Calculated properties

When substitutional Bi on the C site in 4H-SiC [P6₃mc, No. 186] (4H polytype, hexagonal (h) C site, charge +1, no free-carrier scattering, averaged over directions) is calculated with r2SCAN + T-matrix and Boltzmann transport (remark: this method missed its lab check on dopants that give free carriers; the defect's scattering is probably a little low; rough, as it's largely extrapolated to long waves), the κ_lat(300 K) at a defect concentration of 1×10²¹ cm⁻³ is 31.8 W m⁻¹ K⁻¹.